Simulation summary

According to rev-vdW-DF2, 4Hb-TaS2 (space group P63/mmc) (+3% uniaxial strain along [1-100], other dimensions held) has a DOS within ~0.4 eV of E_F of 0.546 states/eV per atom, an E_strained − E_unstrained of 9.439 meV per atom and an applied uniaxial stress (σ > 0 for tension) of 5.219 GPa. According to PBEsol, Pd5Ag2Cu2Sn3 (space group Imm2) (-2.4% uniaxial strain along [001]) has a DOS within ~0.4 eV of E_F of 0.394 states/eV per atom, an E_strained − E_unstrained of 1.169 meV per atom and an applied uniaxial stress (σ > 0 for tension) of -0.965 GPa. According to PET-OMAD-S (machine-learned potential), ordered WSi1.5Ge0.5 (space group Amm2) (uniaxial strain ∥ [100]: -1.2%) has an E_strained − E_unstrained of 2.588 meV per atom and an applied uniaxial stress (σ > 0 for tension) of -5.077 GPa. At the TPSS level, niobium carbide (NbC) (space group P-6m2) shows a DOS within ~0.2 eV of E_F of 0.849 states/eV per atom and a ⟨v_F⟩ of 3.543 10⁵ m/s. According to r2SCAN, Al2La4O (space group I4/mmm) has a volume of 28.9 Å^3/atom. At the r2SCAN+rVV10 level, Br6Ge2Pb (space group C2/m) shows a volume of 31.4 Å^3/atom. In experiments on SiC (α, wurtzite, P63mc), the electron mass is 0.6 m_e. According to PBEsol, 33R-silicon carbide has a CBM effective mass of 0.48 mₑ. At the SevenNet-l3i5 (machine-learned potential) level, FeNi8Pt3 (space group P2/m) (remark: without LO-TO splitting) shows a highest Γ-point phonon frequency of 254 1/cm. At the PBEsol level, NiCu (space group P3m1) (at 2 GPa) shows a volume of 10.7 Å^3/atom. At the AM05 level, CCr2PtW (space group P4/mmm) (biaxial ε_∥ = +0.5%, (001) plane) shows a theoretical electronic band gap of 0.00 eV. At the r2SCAN level, Cs2F6Rh (space group P-3m1) shows a G_VRH of 10.92 GPa, a Hill Young's modulus E_H of 28.59 GPa, an elastic stiffness c11 of 45.39 GPa, an elastic stiffness c12 of 23.69 GPa, an elastic stiffness c13 of 15.91 GPa and an elastic stiffness c33 of 30.95 GPa. At the PET-MAD-S 1.6 (machine-learned potential) level, AuF6GaK2 (space group C2/m) (remark: without LO-TO splitting) shows a highest Γ-point phonon frequency of 565 1/cm. At the r2SCAN+rVV10 level, Zr5SSe4Te5 (space group P3m1) shows a DOS within ~0.4 eV of E_F of 0.256 states/eV per atom. According to HSE06, AlCrF6 (space group Fm-3m) (remark: doubtful: it includes the strain energy of another functional's geometry) has an E_f of -3.38 eV per atom. At the PBEsol level, Ti3VB4 (space group Cm) (+1.5% uniaxial strain along [100], other dimensions held) shows a DOS within ~0.2 eV of E_F of 0.486 states/eV per atom, an E_strained − E_unstrained of 2.494 meV per atom and an applied uniaxial stress (σ > 0 for tension) of 6.432 GPa. According to HSE06, Li2TlICl2 (space group I-42m) has a theoretical min. direct gap of 4.080 eV and a reciprocal of the direction-averaged inverse hole effective mass of 1.143 mₑ. At the PBEsol level, AgIn2MnTe4 (space group I-42m) shows a S-wave velocity of the polycrystalline material of 1.330 km s⁻¹ and a Debye temperature derived from elastic moduli of 139.5 K. At the MS-B86bl level, Mg3HfIr8 (space group P3m1) shows a DOS within ~0.4 eV of E_F of 0.627 states/eV per atom. At the r2SCAN+rVV10 level, C8H6CrSe4 (space group P-1) shows an E_f of 0.42 eV per atom. At the LDA level, MoS4Ta (space group P-6m2) (-1.5% strain along the [0001] axis, no transverse cell relaxation) shows a DOS within ~0.2 eV of E_F of 0.412 states/eV per atom, an E_strained − E_unstrained of 1.109 meV per atom and an applied uniaxial stress (σ > 0 for tension) of -1.410 GPa. At the PET-MAD-S 1.6+D3(BJ) (machine-learned potential) level, C10H10I4N2Pt (space group C2/m) shows a compression modulus of 18 GPa. At the SCAN+rVV10 level, Na2Li2CaBi2 (space group R-3m) shows a volume of 26.0 Å^3/atom. At the PBEsol level, BaFeO5Sr2 (space group Immm) (in the ferromagnetic phase) shows a cell length a of 3.806 Å, a lattice parameter b of 5.841 Å, a length of lattice vector c of 11.49 Å, a density of 5.829 g/cc and a mean NN distance of 2.141 Å. At the MACE-MPA-0 (machine-learned potential) level, RuScW (space group Imma) (remark: without LO-TO splitting) shows a highest Γ-point phonon frequency of 240 1/cm.